Crystal; Space group; Functional; Mean atomic volume [A^3/atom]
Cs2SnF6; P-3m1; revPBE0+SOC; 21.9
Cd2InN; R-3m; OFR2; 18.5
C3Si7; I-4m2; DFT-PBEsol; 14.5
Ni2InSn; P4/mmm, tetragonal; DFT-r2SCAN; 15.3